| formula | symmetry | system | functional | cleavage energy [J/m2] |
|---|---|---|---|---|
| CrBr3 | R-3 | sheet, 1 layer | DFT-LDA | 0.24 |